First-principles data

With OFR2, we obtain for Cu3Ru3NbIr [P3m1] (remark: doubtful: it includes the strain energy of another functional's geometry) a Cu3Ru3Ir2–Cu3Ru3Nb2 mixing energy (P-3m1 endmembers as reference) of 18.06 meV atom⁻¹.